Within r²SCAN, a Zn atom (with a share of the trapped electrons; neighbours O at 1.92 and 2.02 Å; nearest metal Zn at 2.32 Å; 4.16 Å from the defect) at interstitial H (charge -1; as a hydroxyl; nearest metals Zn at 2.4 Å, Zn at 2.4 Å, Zn at 2.5 Å, Zn at 2.5 Å and Ga at 2.6 Å) in low-density a-InGaZnO4 model with ρ = 4.75 g·cm⁻³ (remark: a learned potential made the glass; it may ionize in a larger cell; metals trap two of the electrons, and in HSE06 such forms are almost never as stable as charge +1) is found to have a gain of s electrons in the atom's sphere (relative to the same atom without the defect) of 0.10.
Within r²SCAN, an In atom (with a share of the trapped electrons; neighbours O at 2.10, 2.18, 2.23 and 2.26 Å; nearest metal In at 2.79 Å; 2.48 Å from the defect) at interstitial H (charge -1; as a hydroxyl; nearest metals In at 2.5 Å, Zn at 2.7 Å, Zn at 2.7 Å, Zn at 2.7 Å and Zn at 2.7 Å) in amorphous mixed oxide of indium, gallium and zinc in the atomic proportions 1:1:4 (remark: a learned potential made the glass; metals trap two of the electrons, and in HSE06 such forms are almost never as stable as charge +1; includes a lasting rearrangement of the glass) is found to have a gain of s electrons in the atom's sphere (relative to the same atom without the defect) of 0.09.